Calculated properties

Task: estimate the r2SCAN with HSE06's shift result for glassy silicon aluminum oxynitride (Si₀.₆Al₀.₄O₁.₀₃₅N₀.₅₁) (remark: a learned potential made the glass).
Answer: calculated Eg (Tauc) 5.443 eV and refractive index at 633 nm 1.739

Q: What does r2SCAN+rVV10 give for glassy BH (atomic ratio B:H = 56:44, 1.771 g/cc) (remark: a learned potential made the glass; the glass is under strong stress; this method failed its lab check; its conductivities tend to be low)?
A: The thermal conductivity (Allen-Feldman, 600 K) is 1.09 W m⁻¹ K⁻¹.

Q: What does r2SCAN+rVV10 give for glassy hafnium silicon oxynitride (Hf₀.₈₅Si₀.₁₅O₀.₉₅₉N₀.₆₉₄) (remark: a learned potential made the glass)?
A: The harmonic heat capacity at 500 K is 0.320 kJ/(kg K) and the harmonic heat capacity at 600 K is 0.332 kJ/(kg K).

Q: What does r2SCAN+rVV10 give for glassy Zr₀.₆₅Ti₀.₃₅Ox (remark: a learned potential made the glass; this method failed its lab check; its conductivities tend to be low)?
A: The thermal conductivity (Allen-Feldman, 600 K) is 1.26 W m⁻¹ K⁻¹.

Task: estimate the r2SCAN with HSE06's shift result for glassy Hf₀.₆₃La₀.₃₇O₁.₈₁ (remark: a learned potential made the glass).
Answer: calculated Eg (Tauc) 5.492 eV and refractive index at 633 nm 2.070

Q: What does r2SCAN+rVV10 give for glassy Hf₀.₄₈Sr₀.₂₂Al₀.₂Ba₀.₁O₁.₅₈ (remark: a learned potential made the glass)?
A: The mean Born effective charge of aluminum is 2.73 e, the mean Born effective charge of barium is 2.76 e, the mean Born effective charge of hafnium is 4.52 e, the mean Born effective charge of oxygen is -2.25 e and the mean Born effective charge of strontium is 2.54 e.

Q: What does r2SCAN+rVV10 give for glassy silicon boron oxynitride (Si₀.₉₁B₀.₀₉O₀.₂₀₆N₁.₁₆₆) (remark: a learned potential made the glass)?
A: The harmonic heat capacity at 500 K is 0.975 kJ/(kg K) and the harmonic heat capacity at 600 K is 1.05 kJ/(kg K).

Q: What does r2SCAN+rVV10 give for glassy La₀.₆₉Hf₀.₂₆Zr₀.₀₅O₁.₆₆ (remark: a learned potential made the glass)?
A: The mean Born effective charge of hafnium is 4.69 e, the mean Born effective charge of lanthanum is 4.13 e, the mean Born effective charge of oxygen is -2.60 e and the mean Born effective charge of zirconium is 4.91 e.

Task: estimate the r2SCAN+rVV10 result for glassy Si₀.₄Al₀.₃₁Ti₀.₁₉B₀.₁O₁.₇₉ (remark: a learned potential made the glass).
Answer: optical relative permittivity ε_opt 2.85 and total static dielectric constant 7.27

Q: What does r2SCAN+rVV10 give for glassy Lu₀.₅Ta₀.₅O₂ (remark: a learned potential made the glass; this method failed its lab check; its conductivities tend to be low)?
A: The Allen-Feldman thermal conductivity at 300 K is 0.667 W m⁻¹ K⁻¹ and the thermal diffusivity a (T = 300 K) is 0.286 mm²/s.

Q: What does r2SCAN+rVV10 give for amorphous Si83B17 oxynitride with 60% N (remark: a learned potential made the glass; the cells have voids)?
A: The mean Born effective charge of boron is 2.00 e, the mean Born effective charge of nitrogen is -2.19 e, the mean Born effective charge of oxygen is -1.87 e and the mean Born effective charge of silicon is 3.25 e.

Q: What does r2SCAN+rVV10 give for glassy Ge₀.₄₉Te₀.₂₉Se₀.₂₂ (remark: a learned potential made the glass; this method failed its lab check; its conductivities tend to be low)?
A: The Allen-Feldman thermal conductivity at 300 K is 0.178 W m⁻¹ K⁻¹ and the thermal diffusivity a (T = 300 K) is 0.128 mm²/s.